Simulation summary

substrate-free Hf₀.₅Zr₀.₅O₂ film with a thickness of 8 cation layers, cut parallel to the (101) plane of the polar Pca21 crystal, polar axis c, Hf and Zr in alternate planes, at +1.5% biaxial strain, bare; HSE06 on r²SCAN+rVV10 geometries (remark: not checked against measurements; it may have no barrier to the lower form; only metastable; the k-mesh can miss a band edge); ionisation energy (polarization's positive face) 5.65 eV; ionisation energy (polarization's negative face) 7.39 eV; electron affinity (polarization's positive face) 1.54 eV; electron affinity (polarization's negative face) 3.28 eV; calculated band gap (counting any surface states) 4.11 eV
Pbcn ZrO₂ (101) slab in vacuum (5 cation layers), indexed on a 5.0 × 5.6 × 5.2 Å cell, bare; one-shot HSE06 on r²SCAN+rVV10 orbitals and geometries (remark: not checked against measurements; the Pbcn crystal isn't quite a minimum; the film left that phase as it relaxed, and what it became depends on the search; the k-mesh can miss a band edge); ionisation energy (face with the higher vacuum level) 7.74 eV; ionisation energy (face with the lower vacuum level) 6.80 eV; electron affinity (face with the higher vacuum level) 2.71 eV; electron affinity (face with the lower vacuum level) 1.77 eV; calculated band gap (counting any surface states) 5.03 eV
freestanding (001)-oriented monoclinic HfO₂ (P21/c) thin film with a thickness of 6 cation layers, with 2 × (O replaced by NH) on each face per 26 Å² cell; one-shot HSE06 on r²SCAN+rVV10 orbitals and geometries (remark: this method missed its lab check; sensitive to the arrangement of H; the k-mesh can miss a band edge); ionisation energy (from the bulk band edge, mean of both faces) 6.57 eV
6-cation-layer brookite TiO₂(100) slab in vacuum, indexed on a 9.2 × 5.4 × 5.1 Å cell, with 3 H2O taken up on each face per 28 Å² cell; HSE06 on r²SCAN+rVV10 geometries (remark: not checked against measurements; some molecules are loosely bound and turn easily; sensitive to the arrangement of H; the k-mesh can miss a band edge); ionisation energy (mean of both faces) 7.67 eV; electron affinity (mean of both faces) 3.83 eV; calculated band gap (counting any surface states) 3.85 eV
freestanding (-111)-oriented monoclinic HfO₂ (P21/c) thin film with a thickness of 6 cation layers, bare, doped with 1 Ti for Hf per 44 Å² cell, dopants in the middle layers; r²SCAN+rVV10 (remark: not checked against measurements; the k-mesh can miss a band edge); ionisation energy (face with the higher vacuum level) 6.84 eV; ionisation energy (face with the lower vacuum level) 6.74 eV; electron affinity (face with the higher vacuum level) 3.95 eV; electron affinity (face with the lower vacuum level) 3.85 eV; calculated band gap (counting any surface states) 2.89 eV
unsupported (110) nanosheet of 3 cation layers taken from the Pbcn polymorph of SnO₂ (isostructural with α-PbO₂), indexed on a 4.7 × 5.7 × 5.2 Å cell, bare; r²SCAN+rVV10 (remark: not checked against measurements; the k-mesh can miss a band edge); ionisation energy (mean of both faces) 7.48 eV; electron affinity (mean of both faces) 5.74 eV; calculated band gap (counting any surface states) 1.74 eV
theta-Al₂O₃ (100) slab model (space group C2/m, 6 cation layers, no substrate), indexed on a 11.8 × 2.9 × 5.6 Å cell, 2×1 cell, with 3 H2O taken up on each face per 33 Å² cell; r²SCAN+rVV10 (remark: not checked against measurements; some molecules are loosely bound and turn easily; sensitive to the arrangement of H; the k-mesh can miss a band edge); ionisation energy (mean of both faces) 5.54 eV; electron affinity (mean of both faces) 1.12 eV; calculated band gap (counting any surface states) 4.41 eV
freestanding (-111)-oriented monoclinic ZrO₂ (P21/c) thin film with a thickness of 6 cation layers, bare, doped with 1 Ti for Zr per 44 Å² cell, dopants in the outermost cation layer; r²SCAN+rVV10 (remark: not checked against measurements; the k-mesh can miss a band edge); ionisation energy (face near the dopants) 7.05 eV; ionisation energy (far face) 6.85 eV; electron affinity (face near the dopants) 3.52 eV; electron affinity (far face) 3.31 eV; calculated band gap (counting any surface states) 3.54 eV